{"compound": "monoclinic Mn2VS4(001) slab", "space_group": "C2/m", "system": "film thickness 15.6 Å", "method": "DFT (PBEsol)", "mean density of states in a window of roughly ±0.2 eV centred on E_F [states/eV per atom]": 0.748, "spin polarization around the Fermi energy [%]": -20.62, "largest local spin magnetic moment μ_spin [μB]": 2.592}